First-principles data

- SiGe (F-43m) with S on 1.56% of the Ge sites (3.7×10²⁰ cm⁻³), ordered alloy, periodic array of neutral dopants, at the undoped r2SCAN lattice, site symmetry -43m, no spin-orbit coupling: LAK on r2SCAN geometries (remark: not checked against measurements; another form is close in energy, and other methods may prefer it; its carriers are neither clearly free nor bound) calculated mean energy of the in-gap impurity band above the valence band maximum 0.92 eV, calculated low-energy edge of the impurity band in the forbidden gap, measured from the VB top 0.58 eV, calculated upper edge of the dopant-induced band in the gap with respect to the valence-band maximum 1.04 eV, fractional occupation of the impurity band in the band gap 98 %, proportion of the impurity-induced gap states residing on sulfur 15 %, weight on the first coordination shell of S of the impurity band (IB) within the bandgap 37 %
- O-site-doped In2O3 (Ia-3) with [Br]/([Br] + [O]) = 2.08% (9.5×10²⁰ cm⁻³), periodic array of neutral dopants, at the undoped r2SCAN lattice, no spin-orbit coupling: TASK on r2SCAN geometries (remark: not checked against measurements) calculated mean energy of the in-gap impurity band above the valence band maximum 0.12 eV, calculated low-energy edge of the impurity band in the forbidden gap, measured from the VB top 0.08 eV, calculated upper edge of the dopant-induced band in the gap with respect to the valence-band maximum 0.14 eV, fractional occupation of the impurity band in the band gap 100 %, proportion of the impurity-induced gap states residing on bromine 9 %, weight on the first coordination shell of Br of the impurity band (IB) within the bandgap 2 %